First-principles data

With r2SCAN, we obtain for Ti3Pd7 (No. 123) a density of 9.72 g/cm³, an energy above competing phases of 57 meV/atom, a cohesive energy of 4.87 eV/atom and a states at Fermi level of 0.46 per eV per atom.
With r²SCAN (on a learned potential's structures, which DFT didn't relax again where its forces were small, with any size correction from that potential's own relaxations), we obtain for YVO4 (I41/amd) a migration barrier for interstitial H along the easiest path of 0.369 eV.
With r²SCAN+rVV10, we obtain for LaCuI (No. 164) a density of 5.98 g/cm³, an energy above competing phases of 33 meV/atom, a cohesive energy of 4.17 eV/atom and a states at Fermi level of 0.54 per eV per atom.
Calculations on La4Mg3In (No. 166) with r²SCAN+rVV10 yield a net magnetic moment of 0.00 μB/atom.
With r2SCAN, we obtain for SrYNi (No. 63) a shear modulus of 12 GPa and a Young's modulus of 32 GPa.
With r2SCAN, we obtain for Dion–Jacobson perovskite RbSr2Nb3O10 (001) an ionization energy of 4.88 eV.
With r2SCAN, we obtain for Zr15MoO32 (012) (No. 1) a surface energy of 1.37 J/m2.
With r2SCAN, we obtain for Sc3MgAg4 (01-15) (No. 166) a surface energy of 1.26 J/m2.